{"compound": "YGa3", "space_group": "Pm-3m", "system": "(211) surface", "method": "r2SCAN", "work function [eV]": 3.81}
{"compound": "Hf4Al5", "space_group": "I4/mmm", "system": "(301) surface", "method": "r2SCAN", "work function [eV]": 4.40}
{"compound": "(01-15) Zr2RhAl3 surface", "space_group": "R-3m, No. 166", "method": "r2SCAN", "work function [eV]": 3.97}
{"compound": "(116) Li2CuSn2 surface", "space_group": "I41/amd, No. 141", "method": "r2SCAN+rVV10", "work function [eV]": 4.07}